Simulation summary

formula; symmetry; system; functional; cubic-to-harmonic force ratio in percent at classical thermal displacements; percent 4-phonon contribution to τ⁻¹ of heat-carrying phonons; percentage of lattice thermal conductivity from wave-like tunnelling
Tl2TiI6O18; R-3, no. 148; absolute temperature 300 K; r2SCAN meta-GGA; 16; 13; 37